We ran RPBE at r²SCAN's lattice on N on O's site next to Sn on Si's site in α-quartz SiO2 in P3221 (charge 0, C1 symmetry) and found that its length of the defect's N-Si bond is 1.730 Å.